Calculated properties

Formula & Symmetry & Case & Method & Remark & Result & measured \\
\hline
MnPd4 & I4/m, no. 87 & (121) surface & DFT (r2SCAN) & - & specific surface energy 1.50 J/m² & - \\
VMnFe4Si2 & R-3m, no. 166 & - & DFT (r2SCAN) & - & D_calc 7.40 g cm⁻³; E_hull (compound itself excluded from the hull) 41 meV atom⁻¹; cohesive energy (E_coh) 4.76 eV atom⁻¹; density of states at the Fermi level 0.33 per eV per atom & - \\
TaW3 & Fm-3m & (331) surface & DFT (r2SCAN) & - & work function φ 4.41 eV & - \\
PaMnSi & Pnma & - & DFT (r2SCAN) & - & D_calc 9.65 g cm⁻³; E_hull (compound itself excluded from the hull) -14 meV atom⁻¹; cohesive energy (E_coh) 5.22 eV atom⁻¹; density of states at the Fermi level 0.82 per eV per atom & - \\
CaPbTe2 & R-3m, no. 166 & - & hybrid DFT (HSE06) & - & computed band gap Eg 2.03 eV & - \\
Nb3AlC2 & P6_3/mmc, no. 194 & - & DFT (r2SCAN) & - & shear elastic modulus 149 GPa; Young's modulus 362 GPa & - \\
O3-sodium ferrite & - & - & derived from the RPA on the spins' coupling (on r2SCAN+U's orbitals) & too small to rank the orders & RPA energy of the ferromagnetic state relative to the most stable antiparallel order 0.8 meV per magnetic atom & - \\
tellurium (Te) & P3_121, no. 152 & - & DFT (r2SCAN) & - & shear elastic modulus 11 GPa; Young's modulus 27 GPa & shear modulus = 16.7 GPa (A8), Young's modulus = 40 GPa (hexagonal) \\